Q: What does r²SCAN+rVV10 give for Ba<sub>2</sub>B<sub>2</sub>O<sub>5</sub> (P-1, triclinic)?
A: The mass per unit volume is 4.54 g cm⁻³ and the atomisation energy per atom is 6.49 eV atom⁻¹.

Task: estimate the phonons alone in r²SCAN, at 300 K result for HfGa<sub>2</sub> intermetallic (Imma, orthorhombic).
Answer: electron MFP at 300 K from r²SCAN 15.8 nm

Q: What does r2SCAN give for Au2TlPb3 (P-4m2)?
A: The computed E<sub>g</sub> is 0.00 eV.

Q: What does a calculation of effective masses (r²SCAN on HSE06+D3's structure, without spin-orbit coupling) give for CuTe<sub>2</sub>I (P2<sub>1</sub>/c, monoclinic)?
A: The average hole effective mass is 1.25 m₀, the conduction-band density of states effective mass is 1.65 m₀, the effective electron mass m<sub>n</sub>* in the direction of lowest mass is 0.61 m₀, the largest principal value of the conduction-band effective mass tensor is 1.84 m₀, the vertical energy gap from the conduction band edge to the next band up is 0.70 eV and the valence-band DOS effective mass is 4.68 m₀.